tetragonal Pt2YGe2 (P4/nmm), at 6 gigapascals by CHGNet 0.3.0 (machine-learned potential) -> lowest optical phonon at the zone centre (negative if imaginary) 17.32 cm⁻¹
triclinic C14N2H6SeS (P1), at 4.5 gigapascals by r2SCAN+D3(BJ) -> lowest optical phonon at the zone centre (negative if imaginary) 64.02 cm⁻¹
Cs2UO2Cl4 (C2/m) by r2SCAN -> lowest optical phonon at the zone centre (negative if imaginary) 35.90 cm⁻¹, mean electronic relative permittivity 2.762, long-wavelength refractive index (mean over directions) 1.662 [measured: refractive index = 1.608 (at 589 nm, least principal value)]
tetragonal FeLuSi (I4/mmm) by PBEsol -> lowest optical phonon at the zone centre (negative if imaginary) 101.8 cm⁻¹
monoclinic C20H14N2S6 (P21/c) by rVV10 -> lowest optical phonon at the zone centre (negative if imaginary) 29.62 cm⁻¹
hexagonal Zn3Li2Ce (P6/mmm) by MACE-MPA-0 (machine-learned potential) -> lowest optical phonon at the zone centre (negative if imaginary) 70.75 cm⁻¹
CsRbPb2Br6 (P4/mmm) by PBEsol -> lowest optical phonon at the zone centre (negative if imaginary) -33.21 cm⁻¹
trigonal GaIn5Sb6 (P3m1) by PET-OMAD-S (machine-learned potential) -> lowest optical phonon at the zone centre (negative if imaginary) 22.08 cm⁻¹